Simulation summary

[PET-OMAD-S (machine-learned potential)] Mg2TeSe (space group P-4m2): v_t (polycrystal) = 1.746 km s⁻¹, Debye temperature Θ_D from the average sound velocity = 189.5 K
[PET-OMat-S (machine-learned potential)] Y2Mn2IrRuGe4 (space group C222): v_t (polycrystal) = 2.639 km s⁻¹, Debye temperature Θ_D from the average sound velocity = 337.6 K
[PET-OMat-S (machine-learned potential)] ScPdCu2Ni2 (space group Imm2, orthorhombic): v_t (polycrystal) = 2.807 km s⁻¹, Debye temperature Θ_D from the average sound velocity = 394.3 K
[DFT (PBEsol)] Li4CuNCl2 (space group Immm, orthorhombic): v_t (polycrystal) = 3.095 km s⁻¹, Debye temperature Θ_D from the average sound velocity = 412.6 K
[PET-MAD-S 1.6 (machine-learned potential)] SnPb2ZnSeTe3 (space group Pm): v_t (polycrystal) = 1.402 km s⁻¹, Debye temperature Θ_D from the average sound velocity = 145.3 K
[MACE-MPA-0+D3(BJ) (machine-learned potential)] BeCdZn4S2TeSe3 (space group P1, triclinic): v_t (polycrystal) = 2.231 km s⁻¹, Debye temperature Θ_D from the average sound velocity = 264.6 K
[MACE-MPA-0+D3(BJ) (machine-learned potential)] Y4AlGa3O12 (space group P-1, triclinic): v_t (polycrystal) = 3.958 km s⁻¹, Debye temperature Θ_D from the average sound velocity = 591.8 K
[hybrid DFT (HSE06)] Y2AgSn (space group Amm2, orthorhombic): v_t (polycrystal) = 2.467 km s⁻¹, Debye temperature Θ_D from the average sound velocity = 272.9 K
[vdW-DF2] Na2YAsO4 (space group P2/m, monoclinic): v_t (polycrystal) = 3.522 km s⁻¹, Debye temperature Θ_D from the average sound velocity = 484.9 K
[DFT (PBEsol)] MnAg3S4 (space group I-42m, tetragonal): v_t (polycrystal) = 1.458 km s⁻¹, Debye temperature Θ_D from the average sound velocity = 179.9 K
[SevenNet-0 (machine-learned potential)] Ca4SeSF4 (space group C2/m, monoclinic): v_t (polycrystal) = 3.109 km s⁻¹, Debye temperature Θ_D from the average sound velocity = 390.8 K
[DFT (r2SCAN)] CuAl (space group Pmma): v_t (polycrystal) = 3.218 km s⁻¹, Debye temperature Θ_D from the average sound velocity = 455.5 K
[DFT (PBEsol)] NaAgAu2Se2 (space group C2/m, monoclinic): v_t (polycrystal) = 1.023 km s⁻¹, Debye temperature Θ_D from the average sound velocity = 116.5 K
[PET-OMat-S (machine-learned potential)] Co10TiAl (space group Imm2, orthorhombic): v_t (polycrystal) = 2.972 km s⁻¹, Debye temperature Θ_D from the average sound velocity = 441.5 K
[PET-MAD-S 1.6 (machine-learned potential)] Li3Rh6Si2Ge (space group Immm, orthorhombic): v_t (polycrystal) = 3.503 km s⁻¹, Debye temperature Θ_D from the average sound velocity = 504.7 K
[DFT (PBEsol)] SrRhF6 (space group R-3): v_t (polycrystal) = 1.492 km s⁻¹, Debye temperature Θ_D from the average sound velocity = 186.4 K